DFT results

rev-vdW-DF2 predicts that the NiCl2* + H* → NiCl* + HCl* step on Si-terminated NiSi2(111) bearing a H precoverage of 7.8 atoms per nm² (1.15 nm² cell) (remark: this method puts whole depositions too far uphill; the layer rearranges into a higher form than its reference, and a lower one may exist; it may split as it lands; an adsorbed state may be short-lived) has a ΔrE for separately adsorbed species of 0.24 eV.

ωB97X-D3(BJ) gives the gas-phase ligand exchange NiCl2 + Al(N(CH3)2)3 → Ni(N(CH3)2)Cl + Al(N(CH3)2)2Cl a R_Ni–Cl (reacting bond in reactant 1) of 2.07 angstrom, a Mayer bond order (MBO) of the reactive Ni–Cl bond in the first reactant of 1.15, a q(Ni) (Hirshfeld, reactant 1) of 0.41 e, a R_Al–N (reacting bond in reactant 2) of 1.78 angstrom, a Mayer bond order of the second reactant's reacting aluminum–nitrogen bond of 1.11 and a Hirshfeld charge at the Al center of the second reactant of 0.58 e.

HSE06 on r2SCAN geometries predicts that an O atom (bonded to 1 In, 1 Ga and 2 Zn; 2.65 Å from the defect) at an O vacancy with one H 2.0 Å away (charge -1; as H on metal; the missing O was bonded to 1 In and 2 Ga; the metals nearest to the vacant site are Ga at 1.5 Å, In at 1.6 Å, Ga at 2.3 Å, Ga at 3.3 Å and Zn at 3.6 Å) in a-In–Ga–Zn–O with cation ratio In:Ga:Zn = 1:4:1 (remark: such values missed their lab check; a learned potential made the glass; metals trap two of the electrons, and in HSE06 such forms are almost never as stable as charge +1) has an electric quadrupole coupling constant C_Q of the O-17 nucleus of 2.38 MHz.

r2SCAN on HSE06 geometries gives Pd on Ga's site in beta-Ga2O3 (C2/m) (charge -1, spin 1, on the Ga site with 6 O at a mean 2.00 Å, about Cs symmetry, nucleus: Pd with 6 O at 2.12 to 2.24 Å, part of the defect and with the most spin) an atomic spin population (Voronoi partitioning) of 1.379 electrons.